| Compound | Case | Theory | Remark | log10(k/s⁻¹) from the adsorbed state at 300 °C | log10(k/s⁻¹) from the adsorbed state at 400 °C |
|---|---|---|---|---|---|
| OH-terminated amorphous SiO<sub>2</sub> (4.1 OH nm⁻²) | reaction O-SiH2Me* + H2O → O-SiHMe(OH)* + H2 (co-reactant's ligand exchange; following O-H* + SiH3Me → O-SiH2Me* + H2; the grafted Si is bonded to one O of the surface), lateral cell size 1.45 nm² | transition-state theory on rev-vdW-DF2//r²SCAN+rVV10 | r2SCAN+rVV10 missed its lab check on barriers; one patch of a glass that a learned potential made | 1.0 | 2.4 |